Calculated properties

[PET-OMAD-S (machine-learned potential)] Mg6Pt5Ag in P2/m: E_form = -0.72 eV atom⁻¹